Simulation summary

Crystal & Symmetry & Functional & Largest lasting magnetic moment of any d shell in the paramagnetic regime [Bohr magnetons] & Maximum short-time (τ = 0) d-shell moment [Bohr magnetons] \\
\hline
ordered W1.5Mo1.5CrN4 & P3m1 & PBEsol+DMFT & 1.097 & 2.155 \\